- Ga at the [001] Σ13 (320) symmetric tilt grain boundary in fcc Cu, Γ = 1/0.69 atoms/nm²: r2SCAN (remark: only its sign was checked against measurements) ΔW_sep per solute atom (Rice-Wang), as-cleaved solute site, negative for embrittlement -0.25 eV, ΔW_sep per unit area, no solute redistribution after cleavage -0.06 J m-2
- Fe solute at the Σ5(210)[001] STGB in bcc Mo, Γ = 1/0.89 atoms/nm²: r2SCAN (remark: only its sign was checked against measurements) solute-induced change in the work of separation per solute atom in the Rice-Wang model, lowest-energy site on either fracture surface (negative = embrittling) -0.44 eV, change in work of separation per unit area (solute at its most stable site on either fracture surface) -0.08 J m-2